TiZn2 intermetallic [Fd-3m, No. 227] (started as R32) was studied in DFT-LDA, where its near-Fermi-level density of states (DOS, window half-width ≈ 0.4 eV) equals 0.843 states/eV per atom, its spin polarization ratio near the Fermi energy equals -14.66 % and its highest spin magnetic moment among all atomic sites equals 0.909 μB.
Within DFT-LDA, InGaSb2 (indium gallium antimonide) [C222, No. 21] (+3% shear strain between [010] and [100]) is found to have a near-Fermi-level density of states (DOS, window half-width ≈ 0.4 eV) of 0.404 states/eV per atom.
Within r2SCAN meta-GGA, Pt8Bi2Te (platinum bismuth telluride) [P4/mmm, No. 123] is found to have a near-Fermi-level density of states (DOS, window half-width ≈ 0.4 eV) of 0.389 states/eV per atom.
Within LAK, NaTi4BiO8 (sodium titanium bismuth oxide) [R3m, No. 160] is found to have a near-Fermi-level density of states (DOS, window half-width ≈ 0.4 eV) of 0.226 states/eV per atom, a spin polarization ratio near the Fermi energy of 12.47 % and a highest spin magnetic moment among all atomic sites of 0.559 μB.